Calculated properties

* KRbCdFCl3 in Imm2: SevenNet-l3i5 (machine-learned potential) (remark: doubtful: the cell and its end members may not have kept one structure) formation energy referenced to the Immm phases of Rb$_2$CdFCl$_3$ and K$_2$CdFCl$_3$ 0.661 meV atom⁻¹